Relaxed structures from a DFT study of these cases:
- an O vacancy with added H near the interface of amorphous Al2O3 on amorphous SiO2
- an O vacancy near the interface of amorphous Al2O3 on amorphous SiO2

They can include metastable forms and reference structures, such as a clean host or a free molecule. Learned potentials proposed many of the starting structures, and made any amorphous part.

A periodic cell (Al52HO147Si35, charge +2, net moment 1 μB), relaxed in HSE06:
235
Lattice="11 0 0 0 11 0 0 0 24.3453" pbc="T T T"
Al 5.407 1.047 0.047
Al 2.062 8.925 0.018
Al 2.486 2.841 0.093
O 0.953 2.005 0.333
O 3.037 6.132 0.32
Si 7.051 7.441 0.258
O 3.907 8.95 0.254
O 4.104 2.155 0.449
Si 8.848 5.222 0.403
Al 5.966 4.825 0.592
O 2.123 10.582 0.767
Al 10.521 2.891 0.885
Al 0.451 0.41 1.043
Al 9.853 7.833 1.131
O 7.629 4.402 1.166
O 6.022 6.551 1.204
O 8.07 8.316 1.22
O 9.703 1.419 1.349
O 9.527 6.101 1.624
O 1.785 8.127 1.602
Al 3.686 10.23 1.55
O 5.127 0.233 1.675
O 2.628 3.54 1.759
Al 2.396 6.475 1.874
Al 4.188 2.886 2.132
O 5.422 4.096 2.097
O 10.898 3.564 2.479
Al 8.541 1.179 2.616
O 10.488 8.569 2.552
O 7.48 10.783 2.723
O 1.232 5.555 2.843
Al 7.445 9.042 2.82
O 0.495 10.989 2.798
Al 10.367 5.212 2.904
Al 5.435 6.779 2.923
Al 1.21 9.331 2.865
O 7.107 2.238 2.989
Al 7.121 4.079 2.957
Al 1.575 3.705 3.142
O 5.857 8.431 3.055
Al 5.946 0.847 3.168
O 3.684 6.515 3.187
O 3.06 9.933 3.158
O 4.418 1.965 3.633
O 8.72 4.375 3.714
O 1.64 2.063 3.963
O 6.348 5.605 3.973
O 8.415 8.291 4.079
O 9.365 1.151 4.157
Al 0.184 1.085 4.27
O 10.19 6.243 4.292
Al 10.23 7.979 4.253
O 2.804 4.08 4.452
O 0.987 8.559 4.468
Al 3.894 10.327 4.627
O 5.591 10.857 4.634
Al 3.102 5.76 4.712
Al 3.13 2.331 4.977
Al 9.154 5.134 5.257
O 3 0.52 5.614
O 10.788 2.478 5.645
O 3.666 8.812 5.564
O 0.196 10.762 5.605
Al 9.065 1.885 5.735
Al 6.187 5.902 5.761
Al 7.935 8.108 5.775
Al 1.978 8.272 5.845
O 4.386 5.767 5.901
O 1.938 6.532 5.895
Al 6.687 10.999 6.04
O 8.085 6.268 6.137
O 8.025 9.873 6.11
O 7.147 1.679 6.165
O 6.191 7.69 6.247
O 9.842 8.183 6.201
O 8.698 3.607 6.325
Al 1.621 0.004 6.574
O 10.5 5.306 6.562
Al 9.766 10.065 6.622
O 3.468 2.931 6.842
Al 4.857 8.643 6.831
O 6.047 4.454 6.902
Al 10.653 3.571 6.984
O 9.377 0.776 7.104
Al 7.182 3.173 7.107
O 5.656 10.206 7.184
Al 4.233 4.569 7.309
O 1.827 9.361 7.296
Al 1.428 5.72 7.41
Al 9.711 6.66 7.465
O 1.252 3.984 7.611
O 1.266 1.145 7.835
Al 2.212 2.638 8.175
O 3.063 5.739 8.214
O 0.336 6.849 8.347
Al 10.529 0.934 8.448
O 10.366 9.971 8.362
O 10.143 2.729 8.496
O 4.18 8.85 8.496
O 8.661 7.786 8.553
O 8.989 5.324 8.762
O 7.34 3.228 8.894
Al 2.521 9.309 8.948
Al 5.594 10.012 8.927
O 4.441 4.033 9.133
Al 9.053 3.659 9.441
Al 7.9 6.459 9.457
Al 9.597 8.942 9.539
O 4.911 0.444 9.699
Al 6.025 4.009 9.801
O 6.349 5.751 9.948
O 1.94 2.608 9.957
Al 3.341 5.229 9.98
O 6.254 8.688 10.044
O 2.413 10.71 10.013
Al 0.707 6.808 10.065
O 2.032 8.02 10.118
O 10.788 0.721 10.26
O 1.539 5.305 10.295
Al 6.481 1.077 10.504
H 7.022 9.117 10.464
O 8.228 1.412 10.644
Al 1.547 1.102 10.849
O 8.916 9.919 10.786
O 4.145 6.679 10.936
O 10.346 7.699 10.851
O 9.778 3.998 10.976
Si 9.396 0.422 11.137
O 6.024 2.808 11.139
O 7.933 7.095 11.08
Al 3.992 10.796 11.133
Al 5.961 7.207 11.174
Al 1.446 3.814 11.38
Si 3.04 7.811 11.46
O 3.274 4.137 11.674
O 3.831 9.148 11.686
O 5.744 0.161 11.892
O 2.989 0.847 12.13
Si 9.188 7.342 12.073
O 0.813 2.215 12.18
O 7.655 4.29 12.479
Si 9.285 4.397 12.459
O 2.02 7.22 12.543
O 9.796 0.695 12.669
Si 6.489 3.22 12.703
O 0.917 4.782 12.756
O 9.592 5.957 12.754
O 6.131 7.827 12.782
O 8.709 8.376 13.188
Si 10.621 1.951 13.314
Si 3.679 4.078 13.274
O 5.29 4.043 13.369
Si 6.109 0.396 13.47
O 6.872 1.848 13.466
O 9.756 3.289 13.507
Si 1.636 5.956 13.562
Si 3.228 1.115 13.75
Si 7.166 8.526 13.801
O 3.114 2.711 13.944
O 6.951 10.146 13.981
O 3.08 5.359 14.053
O 4.686 0.579 14.19
O 2.18 0.232 14.559
O 0.683 6.559 14.685
O 0.033 1.552 14.793
O 7.075 7.844 15.236
Si 1.016 0.59 15.634
O 0.293 10.273 16.138
Si 0.009 6.528 16.158
O 9.828 5.426 16.324
O 10.342 7.963 16.479
Si 6.904 7.868 16.849
O 1.651 1.371 16.851
O 1.204 6.224 17.169
O 5.438 7.331 17.241
Si 10.726 9.299 17.297
O 7.16 9.43 17.293
O 7.827 6.699 17.462
O 8.204 1.184 17.582
Si 8.868 5.489 17.651
O 1.698 3.733 17.782
O 8.214 3.994 17.843
O 3.266 8.355 17.964
O 9.505 9.987 18.068
Si 8.024 10.595 18.074
Si 1.829 2.199 18.204
Si 1.908 5.259 18.24
O 3.464 5.699 18.212
Si 4.262 7.118 18.303
O 0.766 8.948 18.456
Si 8.055 2.529 18.551
O 3.301 1.928 18.809
O 9.784 6.012 18.879
Si 2.245 8.967 19.05
O 6.59 2.288 19.229
O 0.775 1.65 19.327
O 2.627 10.472 19.405
O 7.337 10.763 19.533
O 1.173 5.376 19.682
O 9.124 2.5 19.788
O 4.753 7.199 19.859
Si 3.369 0.781 19.952
Si 6.392 0.944 20.132
O 4.886 0.424 20.206
Si 10.695 5.804 20.2
O 2.359 8.019 20.351
Si 0.883 1.4 20.946
O 9.831 4.752 21.048
Si 3.7 7.471 21.073
O 2.491 1.307 21.238
Si 9.619 3.19 21.18
O 10.887 6.995 21.238
O 0.206 0.099 21.614
O 0.064 2.609 21.624
O 6.733 1.252 21.651
O 3.415 6.199 21.999
O 4.298 8.671 21.976
O 9.814 9.057 22.199
O 8.521 2.966 22.346
Si 10.916 7.907 22.545
Si 10.166 10.527 22.727
Si 7.775 1.611 22.798
O 8.864 0.441 22.881
O 1.405 8.454 22.88
O 2.533 4.008 23.213
Si 3.486 5.296 23.339
Si 4.928 9.225 23.312
O 5.1 10.79 23.296
O 5.034 4.819 23.545
O 6.303 8.413 23.617
O 7.918 6.262 23.875
O 10.426 7.286 23.963
O 6.942 1.791 24.171
O 10.747 10.301 24.236
O 9.926 4.184 24.261

A periodic cell (Al52HO147Si35, net moment 1 μB), relaxed in HSE06:
235
Lattice="11 0 0 0 11 0 0 0 24.3453" pbc="T T T"
Al 5.358 1.001 0.143
Al 2.382 8.421 0.052
Al 2.51 2.916 0.154
O 2.878 6.345 0.204
Si 7.129 7.422 0.26
O 1.053 1.963 0.381
Si 8.89 5.155 0.418
O 4.185 8.712 0.361
O 4.082 2.163 0.523
Al 5.993 4.828 0.6
O 2.376 10.296 0.616
Al 0.876 0.226 0.769
Al 10.518 2.809 0.858
O 7.641 4.359 1.148
O 9.453 1.534 1.203
O 6.069 6.553 1.188
Al 9.85 7.766 1.236
O 8.094 8.314 1.255
O 9.556 6.04 1.638
Al 3.835 10.014 1.621
O 1.876 8.003 1.703
O 5.138 0.197 1.752
O 2.651 3.708 1.774
Al 2.394 6.323 1.938
O 5.437 4.112 2.09
Al 4.176 2.947 2.196
O 10.927 3.551 2.404
O 0.62 10.87 2.515
Al 8.504 1.276 2.583
O 10.528 8.532 2.601
Al 7.414 9.104 2.834
O 7.488 10.847 2.797
O 1.2 5.538 2.947
Al 5.444 6.785 2.925
Al 1.263 9.201 2.877
Al 7.131 4.118 3.006
Al 10.329 5.153 2.985
O 5.809 8.471 2.956
O 7.082 2.278 3.109
Al 1.527 3.688 3.194
O 3.699 6.437 3.183
O 3.077 9.877 3.195
Al 5.927 0.865 3.281
O 4.417 1.988 3.647
O 8.764 4.396 3.676
Al 0.319 0.892 3.925
O 1.665 2.001 3.881
O 6.373 5.623 3.932
O 9.595 1.369 3.976
O 8.396 8.394 4.078
O 10.17 6.272 4.314
Al 10.207 8.001 4.334
O 2.765 4.066 4.442
O 0.995 8.559 4.515
Al 3.862 10.304 4.703
O 5.549 10.85 4.722
Al 3.054 5.748 4.77
Al 3.149 2.336 5.003
Al 9.118 5.199 5.326
Al 9.415 2.372 5.424
O 10.896 3.277 5.426
O 0.224 10.92 5.449
O 2.968 0.538 5.61
O 3.622 8.82 5.642
O 4.419 5.699 5.818
Al 6.224 5.957 5.769
Al 7.896 8.224 5.785
Al 1.929 8.337 5.944
O 8.37 3.651 6.037
O 8.002 6.401 5.995
O 2.026 6.595 6.099
O 7.982 10.046 6.09
O 6.114 7.747 6.193
O 9.835 8.336 6.173
Al 6.519 0.033 6.259
Al 9.685 10.438 6.451
Al 1.559 0.146 6.602
O 6.556 1.663 6.667
O 3.552 2.959 6.698
O 10.303 5.468 6.692
O 9.444 1.245 6.764
Al 0.014 3.936 7.012
O 6.113 4.596 7.008
Al 4.76 8.563 6.958
Al 7.122 3.176 7.152
Al 4.362 4.546 7.268
O 1.725 9.498 7.305
O 5.699 9.996 7.373
Al 9.848 6.888 7.595
O 1.28 1.493 7.693
O 1.583 4.239 7.673
Al 1.903 5.942 7.805
O 10.322 10.535 8.101
Al 10.508 1.362 8.298
Al 2.534 2.808 8.255
O 3.587 5.892 8.333
O 10.133 3.162 8.362
O 0.511 6.873 8.463
O 9.026 8.2 8.591
O 3.959 8.812 8.569
O 8.71 5.789 8.724
O 7.372 3.351 8.945
O 4.27 3.639 8.994
Al 2.286 9.333 9.059
Al 5.622 9.628 9.107
Al 8.972 4.129 9.303
Al 7.872 7.19 9.425
Al 10.184 9.318 9.358
O 6.27 7.966 9.621
H 7.102 10.339 9.618
O 4.955 0.181 9.742
Al 5.86 3.674 9.838
O 1.953 2.694 9.954
O 2.347 10.813 10.038
O 10.763 1.058 10.135
Al 3.758 5.331 10.134
O 1.824 5.395 10.192
Al 0.749 6.813 10.252
O 5.655 5.296 10.403
O 1.998 8.085 10.369
Al 6.512 0.695 10.572
O 8.169 1.227 10.729
Al 1.515 1.225 10.816
O 9.421 9.902 10.78
O 9.699 4.203 10.879
Si 9.519 0.456 11.089
O 5.895 2.456 11.142
O 7.844 6.798 11.128
Al 3.924 10.816 11.137
O 4.077 6.826 11.182
Al 5.926 6.955 11.213
O 10.374 7.312 11.162
Al 1.583 3.927 11.302
O 3.357 4.114 11.74
Si 3.003 7.928 11.686
O 3.72 9.295 11.908
O 5.72 10.945 11.979
O 3.022 0.956 12.123
Si 9.103 7.126 12.145
O 0.887 2.346 12.175
O 7.561 4.026 12.317
Si 9.146 4.335 12.389
O 9.987 0.704 12.617
Si 6.417 2.984 12.648
O 0.934 4.962 12.588
O 6.077 7.758 12.776
O 2.074 7.357 12.857
O 9.294 5.799 13.032
O 8.63 8.291 13.153
Si 10.698 2.005 13.266
Si 3.695 3.996 13.343
O 9.736 3.261 13.409
O 5.296 3.838 13.431
Si 6.062 0.251 13.529
O 6.856 1.68 13.504
Si 1.653 5.962 13.599
Si 3.212 1.083 13.749
Si 7.12 8.425 13.792
O 3.073 2.665 14.047
O 3.053 5.266 14.113
O 6.89 10.023 14.109
O 4.64 0.514 14.243
O 2.12 0.178 14.5
O 0.069 1.652 14.784
O 0.654 6.389 14.772
O 7.063 7.735 15.253
Si 1.004 0.62 15.584
Si 10.971 6.523 16.207
O 0.216 10.361 16.159
O 10.324 7.99 16.442
O 9.796 5.433 16.454
O 1.727 1.372 16.787
Si 6.865 7.846 16.844
O 5.392 7.304 17.236
O 1.137 6.309 17.29
Si 10.672 9.329 17.271
O 7.09 9.42 17.294
O 8.154 1.186 17.603
O 7.784 6.725 17.562
O 1.703 3.781 17.679
Si 8.83 5.522 17.76
O 8.183 4.017 17.948
O 3.214 8.35 17.933
Si 1.837 2.248 18.109
O 9.434 9.969 18.064
Si 7.956 10.588 18.072
Si 1.856 5.269 18.266
O 3.413 5.715 18.285
Si 4.22 7.131 18.299
O 0.712 8.976 18.439
Si 8.006 2.523 18.582
O 3.281 1.997 18.797
O 9.732 6.067 18.997
Si 2.2 9.001 18.999
O 0.733 1.751 19.206
O 6.522 2.291 19.221
O 2.593 10.522 19.261
O 7.263 10.766 19.535
O 1.105 5.262 19.71
O 9.05 2.443 19.84
O 4.727 7.273 19.849
Si 3.313 0.804 19.891
Si 6.323 0.953 20.133
O 4.815 0.423 20.195
Si 10.661 5.751 20.285
O 2.348 8.12 20.351
Si 0.798 1.421 20.805
O 9.723 4.71 21.078
Si 3.675 7.524 21.065
O 2.388 1.267 21.162
Si 9.568 3.142 21.22
O 10.992 0.12 21.288
O 10.975 6.847 21.394
O 6.623 1.316 21.647
O 0.059 2.617 21.589
O 3.383 6.2 21.928
O 4.313 8.628 22.055
O 9.929 8.995 22.125
O 8.536 2.847 22.421
Si 10.123 10.532 22.537
Si 0.009 7.887 22.615
O 8.694 0.249 22.72
Si 7.708 1.514 22.807
O 1.521 8.361 22.929
O 2.502 4.071 23.258
Si 3.433 5.372 23.311
Si 5.052 9.154 23.356
O 5.114 10.724 23.384
O 6.466 8.377 23.527
O 4.962 4.92 23.615
O 7.999 6.237 23.89
O 10.848 10.538 23.959
O 10.482 7.384 24.056
O 6.881 1.725 24.173
O 9.988 4.163 24.23

A periodic cell (Al52HO147Si35, net moment 1 μB), relaxed in HSE06:
235
Lattice="11 0 0 0 11 0 0 0 24.3453" pbc="T T T"
Al 2.454 8.415 0.069
Al 5.387 0.965 0.162
Al 2.569 2.916 0.164
O 2.933 6.297 0.216
Si 7.189 7.382 0.237
O 4.265 8.633 0.328
O 1.131 1.946 0.416
Si 8.958 5.121 0.431
O 4.125 2.146 0.538
Al 6.061 4.796 0.599
O 2.514 10.239 0.674
Al 1.032 0.196 0.782
Al 10.586 2.785 0.878
O 9.478 1.545 1.195
O 7.708 4.324 1.157
O 6.15 6.517 1.194
Al 9.903 7.739 1.235
O 8.151 8.3 1.213
O 9.609 6.015 1.656
O 1.95 7.968 1.714
Al 4.011 9.854 1.705
O 5.184 0.177 1.77
O 2.705 3.721 1.786
Al 2.453 6.284 1.943
O 5.496 4.079 2.081
Al 4.224 2.935 2.204
O 10.989 3.544 2.422
O 0.713 10.857 2.519
Al 8.54 1.263 2.572
O 10.599 8.517 2.583
O 5.773 8.535 2.76
Al 7.432 9.103 2.763
O 7.529 10.837 2.785
Al 5.494 6.808 2.929
Al 1.345 9.177 2.885
Al 7.168 4.096 3.008
Al 10.37 5.132 3.017
O 1.258 5.536 3.001
O 7.127 2.259 3.14
Al 1.587 3.691 3.217
O 3.756 6.437 3.191
O 3.145 9.817 3.24
Al 5.959 0.852 3.288
O 4.463 1.993 3.665
O 8.799 4.363 3.701
Al 0.376 0.877 3.918
O 1.707 2.009 3.922
O 6.41 5.605 3.921
O 9.651 1.34 3.953
O 8.416 8.344 3.98
O 10.182 6.256 4.34
Al 10.245 7.988 4.303
O 2.846 4.076 4.452
O 1.026 8.543 4.516
O 5.572 10.823 4.707
Al 3.056 5.778 4.773
Al 3.901 10.244 4.762
Al 3.199 2.338 5.015
Al 9.126 5.172 5.346
Al 9.422 2.348 5.389
O 10.884 3.285 5.426
O 0.294 10.894 5.44
O 3.036 0.531 5.64
Al 6.241 5.97 5.746
O 6.128 7.808 5.684
Al 7.915 8.223 5.685
O 3.592 8.776 5.705
O 4.403 5.83 5.876
Al 1.899 8.324 5.985
O 8.008 10.041 6.017
O 8.366 3.601 6.059
O 8.031 6.401 6.063
O 1.962 6.572 6.094
O 9.842 8.386 6.106
Al 6.526 10.964 6.242
Al 9.727 10.376 6.379
Al 1.612 0.152 6.59
O 9.514 1.193 6.704
O 6.556 1.574 6.737
O 3.504 2.99 6.722
O 10.282 5.432 6.733
O 6.059 4.52 6.91
Al 4.867 8.292 6.862
Al 10.934 3.873 7.043
Al 7.082 3.126 7.146
Al 4.322 4.598 7.278
O 5.711 9.83 7.271
O 1.666 9.515 7.357
Al 9.694 6.816 7.627
O 1.254 1.441 7.72
O 1.482 4.218 7.717
Al 1.754 5.936 7.781
O 10.089 10.43 8.149
Al 10.475 1.266 8.292
Al 2.482 2.827 8.258
O 3.439 5.88 8.34
O 10.07 3.057 8.388
O 0.394 6.943 8.438
O 8.632 8.059 8.437
O 3.977 8.766 8.533
O 8.679 5.673 8.765
O 7.293 3.326 8.966
O 4.229 3.669 9.006
Al 2.409 9.377 8.998
Al 5.574 9.537 8.991
H 7.383 10.329 9.009
Al 8.869 9.63 9.113
Al 8.935 4.035 9.341
Al 7.493 6.946 9.276
O 5.177 0.098 9.746
Al 5.801 3.75 9.841
O 6.212 8.158 9.888
O 1.904 2.72 9.959
O 2.465 10.873 9.953
O 10.79 0.958 10.146
Al 3.651 5.381 10.125
O 1.703 5.456 10.224
Al 0.63 6.882 10.206
O 1.847 8.224 10.293
O 5.579 5.384 10.382
Al 6.486 0.878 10.689
O 8.179 1.161 10.679
Al 1.536 1.226 10.803
O 9.323 9.845 10.755
O 9.683 4.105 10.909
Si 9.538 0.384 11.097
O 7.719 6.726 11.073
O 10.276 7.287 11.138
Al 3.981 10.811 11.116
O 5.851 2.532 11.18
O 3.954 6.884 11.153
Al 1.489 3.95 11.294
Al 5.826 7.037 11.294
Si 2.862 7.984 11.621
O 3.288 4.164 11.714
O 3.627 9.322 11.893
O 5.702 0 12.016
O 3.053 0.979 12.075
Si 8.983 7.102 12.06
O 0.856 2.305 12.181
O 7.532 4.039 12.339
Si 9.129 4.325 12.409
O 9.949 0.664 12.627
O 0.854 4.907 12.638
Si 6.362 3.056 12.709
O 1.907 7.371 12.749
O 5.967 7.746 12.886
O 9.232 5.807 13.002
O 8.524 8.285 13.071
Si 10.662 1.978 13.273
Si 3.62 4.063 13.318
O 9.69 3.229 13.426
O 5.228 3.923 13.438
O 6.795 1.73 13.535
Si 6.02 0.285 13.583
Si 1.556 5.992 13.568
Si 3.176 1.125 13.712
Si 7.076 8.43 13.818
O 3.027 2.708 14.003
O 2.988 5.343 14.074
O 6.84 10.041 14.134
O 4.589 0.559 14.263
O 2.073 0.211 14.432
O 0.013 1.626 14.797
O 0.595 6.443 14.759
O 7.119 7.763 15.285
Si 0.995 0.617 15.573
Si 10.95 6.535 16.216
O 0.257 10.339 16.169
O 9.777 5.446 16.468
O 10.311 7.997 16.489
O 1.747 1.375 16.754
Si 6.886 7.863 16.872
O 5.401 7.323 17.218
O 1.141 6.292 17.264
Si 10.691 9.337 17.3
O 7.11 9.437 17.323
O 8.156 1.206 17.624
O 7.784 6.74 17.609
O 1.717 3.769 17.672
Si 8.831 5.534 17.789
O 3.215 8.336 17.927
O 8.181 4.032 17.976
Si 1.858 2.234 18.093
O 9.461 10.007 18.079
Si 7.976 10.607 18.095
Si 1.868 5.262 18.247
O 3.426 5.705 18.248
Si 4.231 7.122 18.281
O 0.728 8.98 18.469
Si 8.019 2.539 18.613
O 3.305 1.978 18.773
O 9.751 6.069 19.016
Si 2.225 8.992 19.013
O 0.757 1.732 19.19
O 6.544 2.303 19.269
O 2.641 10.508 19.265
O 7.29 10.773 19.56
O 1.129 5.266 19.697
O 4.748 7.246 19.826
Si 3.344 0.803 19.888
O 9.079 2.458 19.855
O 4.843 0.445 20.227
Si 6.356 0.957 20.173
Si 10.693 5.755 20.296
O 2.384 8.107 20.359
Si 0.823 1.416 20.795
O 2.413 1.273 21.149
O 9.764 4.715 21.102
Si 3.72 7.511 21.06
Si 9.6 3.147 21.241
O 0.021 0.115 21.282
O 0.022 6.858 21.393
O 0.093 2.614 21.583
O 6.685 1.288 21.684
O 3.442 6.194 21.938
O 4.379 8.63 22.017
O 9.991 8.997 22.176
O 8.573 2.845 22.445
Si 0.072 7.876 22.634
Si 10.197 10.538 22.569
O 8.771 0.255 22.783
Si 7.761 1.504 22.852
O 1.586 8.345 22.948
O 2.572 4.045 23.246
Si 3.498 5.35 23.314
Si 5.121 9.112 23.335
O 5.202 10.68 23.399
O 6.528 8.312 23.482
O 5.03 4.902 23.611
O 8.069 6.192 23.887
O 10.981 10.559 23.959
O 10.55 7.345 24.065
O 6.909 1.711 24.202
O 10.069 4.142 24.245

A periodic cell (Al52HO147Si35, charge -1), relaxed in HSE06:
235
Lattice="11 0 0 0 11 0 0 0 24.3453" pbc="T T T"
Al 5.397 1.023 0.141
Al 2.528 2.918 0.13
Al 2.403 8.473 0.06
O 2.904 6.368 0.211
Si 7.178 7.456 0.304
O 1.059 1.977 0.358
Si 8.917 5.179 0.433
O 4.209 8.749 0.356
O 4.1 2.162 0.502
Al 6.019 4.859 0.61
O 2.404 10.349 0.555
Al 0.889 0.24 0.771
Al 10.532 2.832 0.856
O 7.667 4.38 1.149
O 9.468 1.551 1.196
O 6.106 6.577 1.207
Al 9.908 7.78 1.296
O 8.154 8.336 1.298
Al 3.845 10.082 1.585
O 5.193 0.209 1.739
O 2.663 3.703 1.736
O 9.586 6.056 1.652
O 1.924 8.06 1.717
Al 2.428 6.375 1.95
O 5.458 4.107 2.068
Al 4.188 2.96 2.184
O 10.939 3.579 2.392
O 0.643 10.87 2.511
Al 8.532 1.303 2.594
O 10.607 8.51 2.67
O 7.534 10.863 2.827
O 1.213 5.565 2.901
Al 7.479 9.118 2.893
Al 7.153 4.124 3.017
Al 10.343 5.17 3.01
Al 5.474 6.807 2.954
O 5.883 8.476 2.98
Al 1.316 9.207 2.967
O 7.1 2.291 3.105
O 3.087 9.961 3.142
Al 1.552 3.733 3.156
O 3.731 6.468 3.19
Al 5.96 0.87 3.301
O 4.431 1.978 3.615
O 8.782 4.413 3.685
Al 0.336 0.897 3.915
O 1.644 2.054 3.875
O 6.358 5.587 3.929
O 9.638 1.428 3.963
O 8.479 8.428 4.129
O 2.855 4.098 4.34
O 10.21 6.272 4.349
Al 10.308 8.001 4.422
O 1.065 8.613 4.634
Al 3.865 10.344 4.662
O 5.56 10.849 4.73
Al 3.083 5.77 4.792
Al 3.151 2.368 4.951
Al 9.48 2.404 5.435
Al 9.182 5.168 5.377
O 2.978 0.587 5.55
O 10.896 3.408 5.457
O 3.649 8.827 5.464
O 0.217 10.959 5.453
Al 6.256 5.889 5.762
Al 7.93 8.163 5.814
O 4.421 5.743 5.907
O 8.365 3.611 6.039
O 8.011 6.344 5.981
O 2.003 6.568 6.009
O 6.145 7.695 6.083
Al 2.054 8.37 6.14
O 9.868 8.35 6.226
O 7.926 9.977 6.209
Al 6.412 10.909 6.348
Al 9.663 10.439 6.469
Al 1.584 0.254 6.566
O 3.464 2.991 6.615
O 9.489 1.252 6.735
O 6.557 1.549 6.714
O 10.31 5.519 6.747
Al 4.683 8.317 6.787
O 6.123 4.493 6.953
Al 0.078 4.018 7.083
Al 7.138 3.076 7.16
Al 4.391 4.431 7.287
O 1.735 9.726 7.372
O 5.465 9.805 7.396
Al 9.973 6.964 7.648
O 1.246 1.559 7.682
O 1.628 4.383 7.739
Al 2.134 6.146 7.79
O 3.236 7.958 7.795
O 9.973 10.52 8.222
Al 10.497 1.326 8.322
Al 2.529 2.874 8.26
O 10.17 3.13 8.378
O 0.612 7.002 8.45
O 3.683 5.614 8.501
O 8.835 8.081 8.535
O 8.837 5.652 8.779
O 4.347 3.304 8.857
O 7.373 3.32 8.961
Al 2.689 9.333 8.966
Al 6.025 9.444 9.094
H 5.697 0.953 9.199
Al 8.707 9.726 9.188
Al 9.005 4.014 9.357
Al 7.856 6.92 9.391
O 6.241 7.648 9.48
O 4.382 9.575 9.72
Al 5.796 3.604 9.787
O 2.383 10.871 9.949
O 1.916 2.769 9.959
O 10.835 1.005 10.151
Al 0.775 6.942 10.228
Al 3.678 5.373 10.304
O 1.786 5.489 10.346
O 2.006 8.242 10.356
Al 6.612 0.943 10.488
O 5.548 5.186 10.488
O 8.303 1.208 10.674
Al 1.578 1.235 10.771
O 9.372 9.851 10.79
O 9.677 4.064 10.959
Si 9.623 0.385 11.107
O 7.832 6.7 11.129
O 10.371 7.252 11.148
Al 3.849 10.57 11.101
O 5.952 2.542 11.197
O 4.05 6.918 11.205
Al 5.901 6.87 11.178
Al 1.512 3.932 11.324
Si 2.928 7.981 11.737
O 5.657 10.979 11.694
O 3.321 4.124 11.768
O 3.065 0.936 12.015
Si 9.118 7.06 12.115
O 0.906 2.29 12.189
O 3.485 9.338 12.284
O 7.565 4.077 12.508
Si 9.168 4.284 12.47
O 10.034 0.628 12.648
Si 6.41 3.028 12.707
O 0.877 4.803 12.72
O 6.062 7.698 12.723
O 1.943 7.235 12.759
O 9.353 5.768 13.051
O 8.625 8.22 13.124
Si 6.019 0.214 13.299
Si 10.729 1.95 13.281
O 6.835 1.622 13.399
Si 3.657 3.97 13.368
O 9.727 3.173 13.469
O 5.258 3.822 13.502
Si 3.204 1.034 13.637
Si 1.599 5.897 13.612
Si 7.109 8.39 13.708
O 6.868 10.001 13.861
O 3.057 2.604 14.012
O 4.642 0.454 14.082
O 3.019 5.241 14.146
O 2.139 0.143 14.45
O 0.096 1.611 14.809
O 0.651 6.406 14.796
O 7.022 7.806 15.219
Si 1.075 0.601 15.572
Si 10.979 6.541 16.227
O 0.32 10.346 16.206
O 9.805 5.452 16.483
O 10.337 8.007 16.477
O 1.824 1.38 16.75
Si 6.859 7.891 16.812
O 5.394 7.34 17.23
O 1.148 6.321 17.305
Si 10.703 9.345 17.298
O 7.101 9.463 17.269
O 7.788 6.773 17.527
O 8.156 1.229 17.581
O 1.716 3.784 17.686
Si 8.826 5.57 17.772
O 3.196 8.338 17.933
O 8.171 4.068 17.965
O 9.451 10.02 18.042
Si 7.97 10.628 18.046
Si 1.876 2.244 18.083
Si 1.863 5.274 18.273
O 3.424 5.716 18.293
Si 4.225 7.138 18.295
O 0.704 8.982 18.503
Si 8.011 2.56 18.57
O 3.312 2.014 18.797
O 9.718 6.127 19.017
Si 2.212 9.007 19.014
O 0.765 1.716 19.161
O 6.53 2.319 19.212
O 2.635 10.528 19.231
O 7.283 10.797 19.514
O 1.093 5.275 19.707
O 9.07 2.461 19.813
O 4.745 7.285 19.839
Si 3.339 0.81 19.88
Si 6.344 0.979 20.125
O 4.84 0.439 20.197
Si 10.657 5.777 20.296
O 2.385 8.151 20.375
Si 0.816 1.428 20.772
O 2.401 1.258 21.144
O 9.704 4.727 21.06
Si 3.716 7.543 21.076
Si 9.599 3.153 21.194
O 10.979 0.16 21.283
O 10.997 6.832 21.436
O 0.113 2.669 21.515
O 6.658 1.35 21.63
O 3.414 6.22 21.933
O 4.39 8.635 22.052
O 9.976 9 22.108
O 8.611 2.815 22.413
Si 10.134 10.537 22.535
Si 0.045 7.9 22.639
O 8.685 0.215 22.715
Si 7.74 1.511 22.801
O 1.561 8.374 22.927
O 2.54 4.088 23.244
Si 3.461 5.396 23.324
Si 5.099 9.177 23.367
O 5.158 10.748 23.371
O 4.995 4.955 23.616
O 6.517 8.417 23.572
O 8.04 6.277 23.909
O 10.862 10.555 23.952
O 10.527 7.441 24.095
O 6.914 1.75 24.157
O 10.003 4.187 24.221
